Calculated properties

1. Ag5Ir2 (#12): PBEsol cell volume per atom 16 Å3/atom
2. Ga4NP2Sb (#115): TM ΔEf -0.1 eV/atom
3. caesium hexafluoroosmate(V) (#148), uniaxial strain ∥ [1-100]: -3%: PET-OMat-S (machine-learned potential) cell volume per atom 19 Å3/atom
4. TiCo2P2 (P-3m1): MACE-MPA-0 (machine-learned potential) ΔEf -0.8 eV/atom